Simulation summary

Calculations on CsGeBrCl2 (space group Cm, no. 8) with HSE06 yield a calculated Eg of 1.7 eV.
With HSE06, we obtain for LuY2O4I (space group Amm2, no. 38) a calculated Eg of 5.5 eV.
With r²SCAN, we obtain for TaNbW2Co3 (space group P6/mmm, no. 191) a calculated Eg of 0.0 eV.
Calculations on CoPdCl4 (space group P2/m, no. 10) with r²SCAN+rVV10 yield a calculated Eg of 0.3 eV.
Calculations on KPbSb (space group P63mc) with HSE06 yield a calculated Eg of 0.6 eV.
Calculations on SrAlSnH (space group P63mc, no. 186) with HSE06 yield a calculated Eg of 0.6 eV.
With r²SCAN, we obtain for MgBeH4 (space group I41/amd) a calculated Eg of 4.6 eV.
Calculations on Na2PtS2 (space group Cmc21, no. 36) with DD-r²SCANH with spin-orbit coupling yield a calculated Eg of 2.7 eV.
Calculations on La2Lu4O9 (space group C2/m, no. 12) with HSE06 yield a calculated Eg of 5.3 eV.
With r²SCANh, we obtain for Mg4Se3 (space group P-43m) a calculated Eg of 1.2 eV.
With r²SCAN+rVV10, we obtain for NaAlTe2 (space group P-4m2, no. 115) a calculated Eg of 1.5 eV.
With r²SCANh, we obtain for Lu3Hf4Nb3O20 (space group P-1, no. 2) a calculated Eg of 5.0 eV.
With r²SCANh, we obtain for LuHf2TaO8 (space group P1) a calculated Eg of 5.1 eV.
With r²SCAN+rVV10, we obtain for SrThAs2 (space group R-3m) a calculated Eg of 0.7 eV.
Calculations on ilmenite-type CuVO3 (space group R-3, no. 148) with r²SCAN yield a calculated Eg of 0.7 eV.
As measured, PbF2 (CaF2 type, Fm-3m) has a band gap of 5.0 eV (approximate). Calculations on PbF2 (space group I-42m) with r²SCAN+rVV10 yield a calculated Eg of 4.4 eV.